Computed values

Ti2ON [R-3m] by DFT-PBE -> formation enthalpy -2.11 eV per atom